Compound	Case	Method	Remark	Result
initially clean a-HfO2 after O → 2 Br exchange at 2.5 O sites per nm²	reaction O(surface) + 2 HBr(g) → 2 Br(surface) + H2O(g), periodic surface cell, 1.20 nm² in area	HSE06//r²SCAN+rVV10	not checked against measurements; a rebuilt layer, which a real surface needn't reach; one patch of a glass that a learned potential made	mean reaction energy (from zero up to this coverage) -1.64 eV; mean reaction energy (from 0.8 per nm² up to this coverage) -1.18 eV
initially bare Ru(0001), after adsorbing 1.3 F per nm²	reaction 1/2 F2(g) → F(surface), 0.76 nm² cell	rev-vdW-DF2//r²SCAN+rVV10	r2SCAN+rVV10 missed its lab check	mean reaction energy (from zero up to this coverage) -3.10 eV
initially bare Si(100), with buckled dimers (p(2×2)), after adsorbing 6.8 H per nm²	reaction H(g) → H(surface), 1.18 nm² cell	r²SCAN+rVV10	this method missed its lab check on metals	mean reaction energy (from zero up to this coverage) -3.41 eV
initially bare Al(110), after adsorbing 6.7 Br per nm²	reaction 1/2 Br2(g) → Br(surface), 0.90 nm² cell	RPBE//r²SCAN+rVV10	r2SCAN+rVV10 missed its lab check	mean reaction energy (from zero up to this coverage) -1.62 eV; mean reaction energy (from 4.4 per nm² up to this coverage) -1.48 eV
initially bare α-Al2O3(0001), after replacing 7.3 O per nm² by 2 F each	reaction O(surface) + F2(g) → 2 F(surface) + 1/2 O2(g), 1.37 nm² cell	HSE06//r²SCAN+rVV10	not checked against measurements; a rebuilt layer, which a real surface needn't reach	mean reaction energy (from zero up to this coverage) -5.33 eV
initially bare Cu(111), after adsorbing 27.3 O per nm²	reaction H2O(g) → O(surface) + H2(g), 0.66 nm² cell	r²SCAN+rVV10	this method missed its lab check; a rebuilt layer, which a real surface needn't reach	mean reaction energy (from zero up to this coverage) 0.99 eV
β-Si3N4(0001) carrying OH at 6.0 per nm² and NH at 6.0 per nm², with 2.0 OH per nm² converted to F	reaction OH(surface) + HF(g) → F(surface) + H2O(g), periodic surface cell, 1.50 nm² in area	HSE06//r²SCAN+rVV10	not checked against measurements; the starting surface has a lower form	mean reaction energy (from zero up to this coverage) -0.42 eV; mean reaction energy (from 0.7 per nm² up to this coverage) -0.45 eV
hydroxylated anatase TiO2(001), with 4.7 terminal OH per nm², after adsorbing 0.8 HF per nm²	reaction HF(g) → HF(surface, split or whole), 1.28 nm² cell	RPBE//r²SCAN+rVV10	not checked against measurements; a rebuilt layer, which a real surface needn't reach	mean reaction energy (from zero up to this coverage) -0.80 eV
initially bare Si0.5Ge0.5(100), with buckled dimers (p(2×2)), after adsorbing 9.8 F per nm²	reaction 1/2 F2(g) → F(surface), 1.23 nm² cell	(RPA+rSE)@PBEsol//r²SCAN+rVV10	r2SCAN+rVV10 missed its lab check on metals; a rebuilt layer, which a real surface needn't reach; one random arrangement of the alloy	mean reaction energy (from zero up to this coverage) -4.44 eV
hydroxylated β-Ga2O3(010) (starting terminal/bridging OH = 5.8/5.8 nm⁻²) with Br substituting for OH at a coverage of 5.8 Br nm⁻²	reaction OH(surface) + 1/2 Br2(g) → Br(surface) + 1/2 O2(g) + 1/2 H2(g), periodic surface cell, 1.37 nm² in area	RPBE//r²SCAN+rVV10	not checked against measurements	mean reaction energy (from zero up to this coverage) 1.55 eV
S-adsorbed Mo(110) (θ = 7.2 S/nm², initially adsorbate-free surface)	reaction S(g) → S(surface), periodic surface cell, 0.84 nm² in area	rev-vdW-DF2//r²SCAN+rVV10	r2SCAN+rVV10 missed its lab check	mean reaction energy (from zero up to this coverage) -6.09 eV